First-principles data

PBEsol on HSE06 geometries run on wurtzite gallium nitride (space group P63mc), Sc_Ga-As_N, charge +2, spin 1, about Cs symmetry, nucleus: N with 4 Ga at 1.91 to 1.97 Å, 3.24 Å from the atom with the most spin, mean of 2 alike finished: isotropic part of the nitrogen-14 hyperfine tensor = 2.37 MHz, dipolar hyperfine coupling T of ¹⁴N (A∥ = A_iso + 2T) = 2.13 MHz, ¹⁴N quadrupole coupling constant e²qQ/h = -0.38 MHz, Voronoi spin population of the atom = 0.088 electrons
r2SCAN with HSE06 band edges run on ordered Mg0.125Zn0.875Se (space group F-43m), Rh_Zn defect, chemically ordered alloy, 4b position with a first shell of 4 Se at a mean radius of 2.47 Å, growth most favourable to this defect, μ − μ_element = -0.02 eV for Rh and -0.85 eV for Zn (remark: the defect may not keep this charge in a larger cell; not checked against measurements) finished: formation energy E_f of the defect with charge +3 for a Fermi level at the top of the valence band = 1.13 eV